First-principles data

diamond cubic Si [Fd-3m], Se on Si's site next to interstitial Ni, net spin 1 μB at charge +1 and 0 μB at charge 0; HISS + one-dimensional multiphonon theory with HSE06 coupling (remark: other routes probably dominate; such values missed their lab check badly, and real capture can be far faster); direct nonradiative multiphonon electron capture cross section at T = 300 K, initial charge state +1: 4.7e-22 cm²
anatase TiO2 [I41/amd], vacancy of Ti, net spin 1 μB at charge -3 and 0 μB at charge -4; r2SCAN + one-dimensional multiphonon theory with HSE06 coupling (remark: one charge is never the lowest (negative U); such values missed their lab check badly, and real capture can be far faster); direct nonradiative multiphonon electron capture cross section at T = 300 K, initial charge state -3: 1.9e-20 cm²
bixbyite In2O3 [Ia-3], Na on In's site, on the In site with 6 O neighbours at a mean 2.19 Å, net spin 1 μB at charge +1 and 0 μB at charge 0; HISS + one-dimensional multiphonon theory with HSE06 coupling (remark: the same atoms are lower as another defect; the carrier changes its orbital on the way; the host also self-traps holes; from an extrapolated curve; near or past the s-wave limit, so it only shows fast capture; such values missed their lab check badly, and real capture can be far faster); direct multiphonon hole capture cross-section at 300 K, charge state 0: 7.2e-15 cm²
beta-Si3N4 [P63/m], nearest-neighbor C_{N}–H_{i} pair, 3-fold Si-coordinated N site, mean distance 1.74 Å, total magnetic moment 1 μB for q = -1 and 0 μB for q = -2, metastable configuration for q = -2; HISS + one-dimensional multiphonon theory with HSE06 coupling (remark: one charge is never the lowest (negative U); the pair isn't bound at some charges; such values missed their lab check badly, and real capture can be far faster); direct nonradiative multiphonon electron capture cross section at T = 300 K, initial charge state -1: 2.8e-21 cm²
monoclinic ZrO2, Pt_{Zr}, spin state with total moment 0 μB for defect charge 0 and 1 μB for defect charge -1; r2SCAN + one-dimensional multiphonon theory with HSE06 coupling (remark: one charge is never the lowest (negative U); from an extrapolated curve; depends on where the coupling is taken; such values missed their lab check badly, and real capture can be far faster); direct nonradiative multiphonon electron capture cross section at T = 300 K, initial charge state 0: 6.7e-15 cm²
zinc-blende GaAs [F-43m], Nb_{Ga}, spin state with total moment 1 μB for defect charge +1 and 2 μB for defect charge 0; HISS + one-dimensional multiphonon theory with HSE06 coupling (remark: other routes probably dominate; such values missed their lab check badly, and real capture can be far faster); direct multiphonon hole capture cross-section at 300 K, charge state 0: 3.4e-18 cm²
InGaZnO4 [P2/m], Li on Zn's site next to Li on Zn's site, with its cations ordered, net spin 1 μB at charge -1 and 0 μB at charge -2; DD-r2SCAN + one-dimensional multiphonon theory with HSE06 coupling (remark: the pair isn't bound at some charges; from an extrapolated curve; other routes probably dominate; such values missed their lab check badly, and real capture can be far faster); direct multiphonon hole capture cross-section at 300 K, charge state -2: 8.7e-16 cm²
4H-SiC [P63mc], As on Si's site next to interstitial H, on the quasi-cubic site of Si, net spin 0 μB at charge +2 and 1 μB at charge +1, in a metastable form at charge +2; HISS + one-dimensional multiphonon theory with HSE06 coupling (remark: one charge is never the lowest (negative U); the pair isn't bound at some charges; the carrier changes its orbital on the way; one vibration describes it poorly; such values missed their lab check badly, and real capture can be far faster); direct multiphonon hole capture cross-section at 300 K, charge state +1: 1.8e-19 cm²
hexagonal GaN, nearest-neighbor P_{N}–Ga_{i} pair, spin state with total moment 1 μB for defect charge +2 and 0 μB for defect charge +1; DD-r2SCAN + one-dimensional multiphonon theory with HSE06 coupling (remark: one charge is never the lowest (negative U); such values missed their lab check badly, and real capture can be far faster); direct nonradiative multiphonon electron capture cross section at T = 300 K, initial charge state +2: 5.3e-15 cm²
2H-AlN, O_{i}, spin state with total moment 0 μB for defect charge 0 and 1 μB for defect charge -1; HISS + one-dimensional multiphonon theory with HSE06 coupling (remark: one charge is never the lowest (negative U); the carrier changes its orbital on the way; one vibration describes it poorly; from an extrapolated curve; such values missed their lab check badly, and real capture can be far faster); direct nonradiative multiphonon electron capture cross section at T = 300 K, initial charge state 0: 1e-23 cm²
rutile GeO2, Ag_{Ge}, net magnetization 0 μB (q = +1), 1 μB (q = 0), metastable geometry for q = +1; HSE06 + one-dimensional multiphonon theory (remark: other routes probably dominate; such values missed their lab check badly, and real capture can be far faster); direct multiphonon hole capture cross-section at 300 K, charge state 0: 2.9e-22 cm²; direct multiphonon hole capture cross-section at 150 K, charge state 0: 4.4e-22 cm²; direct multiphonon hole capture cross-section at 450 K, charge state 0: 2.2e-22 cm²; direct multiphonon hole capture coefficient at 300 K for the defect in charge state 0: 3e-15 cm³/s; thermal activation energy of σp near 300 K, hole capture by the defect in charge state 0: -0.02 eV
zinc-blende GaSb, Vac_{Sb}, spin state with total moment 1 μB for defect charge 0 and 0 μB for defect charge -1; DD-r2SCAN + one-dimensional multiphonon theory with HSE06 coupling (remark: one charge is never the lowest (negative U); the same atoms are lower as another defect; one vibration describes it poorly; from an extrapolated curve; near or past the s-wave limit, so it only shows fast capture; such values missed their lab check badly, and real capture can be far faster); direct multiphonon hole capture cross-section at 300 K, charge state -1: 1.6e-13 cm²
cassiterite (SnO2), Bi_{Sn}, spin state with total moment 0 μB for defect charge +1 and 1 μB for defect charge 0; DD-r2SCAN + one-dimensional multiphonon theory with HSE06 coupling (remark: from an extrapolated curve; near or past the s-wave limit, so it only shows fast capture; such values missed their lab check badly, and real capture can be far faster); direct nonradiative multiphonon electron capture cross section at T = 300 K, initial charge state +1: 2.6e-12 cm²
β-Ga2O3 [C2/m], Na_{Ga}, gallium site having 6 oxygen neighbours, mean distance 2.00 Å, excess of spin-up over spin-down worth 1 μB at charge -1 and 0 μB at charge -2; r2SCAN + one-dimensional multiphonon theory with HSE06 coupling (remark: the host also self-traps holes; from an extrapolated curve; near or past the s-wave limit, so it only shows fast capture; such values missed their lab check badly, and real capture can be far faster); direct multiphonon hole capture cross-section at 300 K, charge state -2: 9e-14 cm²
monoclinic HfO2, nearest-neighbor C_{O}–Sn_{Hf} pair, oxygen site having 3 hafnium neighbours, mean distance 2.08 Å, excess of spin-up over spin-down worth 1 μB at charge +1 and 2 μB at charge 0; DD-r2SCAN + one-dimensional multiphonon theory with HSE06 coupling (remark: one charge is never the lowest (negative U); the spin is unsure; one vibration describes it poorly; from an extrapolated curve; other routes probably dominate; such values missed their lab check badly, and real capture can be far faster); direct nonradiative multiphonon electron capture cross section at T = 300 K, initial charge state +1: 8.6e-18 cm²
sphalerite ZnSe, Vac_{Se}, spin state with total moment 0 μB for defect charge +2 and 1 μB for defect charge +1; HISS + one-dimensional multiphonon theory with HSE06 coupling (remark: one charge is never the lowest (negative U); one vibration describes it poorly; from an extrapolated curve; such values missed their lab check badly, and real capture can be far faster); direct multiphonon hole capture cross-section at 300 K, charge state +1: 6.9e-22 cm²
low quartz (SiO2), nearest-neighbor Ge_{Si}–Na_{i} pair, net magnetization 1 μB (q = 0), 0 μB (q = -1), metastable geometry for q = 0; HSE06 + one-dimensional multiphonon theory (remark: it has rearranged away from the named sites; one charge is never the lowest (negative U); such values missed their lab check badly, and real capture can be far faster); direct nonradiative multiphonon electron capture cross section at T = 300 K, initial charge state 0: 2.5e-22 cm²; direct nonradiative multiphonon electron capture cross section at T = 150 K, initial charge state 0: 3e-23 cm²; direct nonradiative multiphonon electron capture cross section at T = 450 K, initial charge state 0: 2.6e-21 cm²; Cn (300 K, direct multiphonon capture, defect charge q = 0 before capture): 4.2e-15 cm³/s; Ea of the electron capture cross section around 300 K, defect initially in charge state 0: 0.12 eV
cubic Y2O3 [Ia-3], N_{O}, spin state with total moment 2 μB for defect charge +3 and 1 μB for defect charge +2; DD-r2SCAN + one-dimensional multiphonon theory with HSE06 coupling (remark: it has rearranged away from the named sites; one charge is never the lowest (negative U); the host also self-traps holes; the repulsion is overstated; such values missed their lab check badly, and real capture can be far faster); direct multiphonon hole capture cross-section at 300 K, charge state +2: 1.1e-22 cm²
α-Al2O3, Mo_{Al}, spin state with total moment 2 μB for defect charge -1 and 1 μB for defect charge -2; DD-r2SCAN + one-dimensional multiphonon theory with HSE06 coupling (remark: such values missed their lab check badly, and real capture can be far faster); direct nonradiative multiphonon electron capture cross section at T = 300 K, initial charge state -1: 8.6e-19 cm²
wurtzite ZnO, As_{Zn}, spin state with total moment 0 μB for defect charge +3 and 1 μB for defect charge +2; HSE06 + one-dimensional multiphonon theory (remark: one charge is never the lowest (negative U); other routes probably dominate; the repulsion is overstated; such values missed their lab check badly, and real capture can be far faster); direct multiphonon hole capture cross-section at 300 K, charge state +2: 2.8e-24 cm²; direct multiphonon hole capture cross-section at 450 K, charge state +2: 2.2e-23 cm²; direct multiphonon hole capture coefficient at 300 K for the defect in charge state +2: 2.5e-17 cm³/s; thermal activation energy of σp near 300 K, hole capture by the defect in charge state +2: 0.14 eV
tetragonal SrTiO3, Au_{Ti}, spin state with total moment 0 μB for defect charge -1 and 1 μB for defect charge -2; HSE06 + one-dimensional multiphonon theory (remark: one charge is never the lowest (negative U); depends on the cell's size; may include a distortion of the host itself; depends on where the coupling is taken; such values missed their lab check badly, and real capture can be far faster); direct nonradiative multiphonon electron capture cross section at T = 300 K, initial charge state -1: 2.5e-16 cm²; direct nonradiative multiphonon electron capture cross section at T = 150 K, initial charge state -1: 3e-16 cm²; direct nonradiative multiphonon electron capture cross section at T = 450 K, initial charge state -1: 2.3e-16 cm²; Cn (300 K, direct multiphonon capture, defect charge q = -1 before capture): 2.9e-09 cm³/s; Ea of the electron capture cross section around 300 K, defect initially in charge state -1: -0.01 eV
hexagonal La2O3, Sc_{La}, spin state with total moment 1 μB for defect charge +1 and 0 μB for defect charge 0; DD-r2SCAN + one-dimensional multiphonon theory with HSE06 coupling (remark: the host also self-traps holes; from an extrapolated curve; such values missed their lab check badly, and real capture can be far faster); direct multiphonon hole capture cross-section at 300 K, charge state 0: 7.4e-15 cm²
rhombohedral perovskite LaAlO3, substitutional vanadium on the Al site, spin state with total moment 1 μB for defect charge +1 and 2 μB for defect charge 0; DD-r2SCAN + one-dimensional multiphonon theory with HSE06 coupling (remark: the carrier changes its orbital on the way; from an extrapolated curve; other routes probably dominate; depends on where the coupling is taken; such values missed their lab check badly, and real capture can be far faster); direct nonradiative multiphonon electron capture cross section at T = 300 K, initial charge state +1: 3.1e-24 cm²
h-BN [P63/mmc], C_{N}, spin state with total moment 0 μB for defect charge +1 and 1 μB for defect charge 0; HISS + one-dimensional multiphonon theory with HSE06 coupling (remark: such values missed their lab check badly, and real capture can be far faster); direct multiphonon hole capture cross-section at 300 K, charge state 0: 3.3e-15 cm²
diamond-cubic Ge [Fd-3m], Pd_{Ge}, spin state with total moment 0 μB for defect charge 0 and 1 μB for defect charge -1; HISS + one-dimensional multiphonon theory with HSE06 coupling (remark: the spin is unsure; the carrier changes its orbital on the way; from an extrapolated curve; other routes probably dominate; such values missed their lab check badly, and real capture can be far faster); direct nonradiative multiphonon electron capture cross section at T = 300 K, initial charge state 0: 3.7e-22 cm²